First-principles data

We ran r2SCAN+U on LiCaWF₈ (space group I4̄) and found that its magnetisation μ0M is 0.088 T.
We ran DFT-r2SCAN on SrCo12B6 (space group R-3m) and found that its magnetisation μ0M is 0.63 T and its spin polarisation at the Fermi level is -13 %.
When Sr₇CaMn₅Ti₃O₂₄ (space group Cm) is calculated with r2SCAN+U, the magnetisation μ0M is 0.078 T.
When Gd2US5 (space group Pnma) is calculated with DFT-r2SCAN, the magnetisation μ0M is 0.13 T.
When Sr2NiRh4Sb3 (space group P-4m2) is calculated with DFT-r2SCAN, the magnetisation μ0M is 0.063 T and the spin polarisation at the Fermi level is -1 %.
We ran r2SCAN+rVV10 on Eu(H₂PO₄)₂·H₂O (space group P1̄) and found that its magnetisation μ0M is 0.41 T.
When Zr₃TiF₁₅ (space group C2/c) is calculated with r2SCAN+U, the magnetisation μ0M is 0.051 T.
When CoNiSi (space group Pnma) is calculated with DFT-r2SCAN, the magnetisation μ0M is 0.21 T and the spin polarisation at the Fermi level is -1 %.
When Na₂CaNpF₈ (space group I4̄m2) is calculated with DFT-r2SCAN, the magnetisation μ0M is 0.22 T.
When TlAuUSe₃ (space group Cmcm) is calculated with r2SCAN+rVV10, the magnetisation μ0M is 0.15 T.
When FePdO4 (space group I41md) is calculated with r2SCAN+U, the magnetisation μ0M is 0.77 T and the spin polarisation at the Fermi level is 19 %.
We ran r2SCAN+U on Cu₂NiV₃(PO₄)₆ (space group P1) and found that its magnetisation μ0M is 0.082 T.